Q: What does DFT-HSE06 give for CaAu₂Se₂ in P3̄m1, #164 (remark: doubtful: it includes the strain energy of another functional's geometry)?
A: The ΔE_f is -0.74 eV atom⁻¹.

Task: estimate the MACE-MPA-0 (machine-learned potential) result for YbIrIn₅ in P4/mmm, #123.
Answer: ΔE_f -0.34 eV atom⁻¹

Task: estimate the RPA@r2SCAN result for LiRuO₃ in R3c, #161.
Answer: ΔE_f -1.28 eV atom⁻¹

Q: What does PBEsol+D3 give for Cs₃Rb₂AuSbAs in R3m, #160 (remark: doubtful: it includes the strain energy of another functional's geometry)?
A: The ΔE_f is -0.43 eV atom⁻¹.

Task: estimate the SOGGA result for In₆BAsP₂Sb₄ in Cm, #8.
Answer: ΔE_f 0.09 eV atom⁻¹

Task: estimate the SG4 result for Pb3Zn4Se7 in Cm (remark: doubtful: it includes the strain energy of another functional's geometry).
Answer: ΔE_f -0.42 eV atom⁻¹

Task: estimate the DFT-PBEsol result for barium magnesium tetrafluoride in Cmcm, #63.
Answer: ΔE_f -3.68 eV atom⁻¹

Task: estimate the DFT-HSE06 result for Sc₅HfMn₄ in P4/mmm, #123.
Answer: ΔE_f -0.02 eV atom⁻¹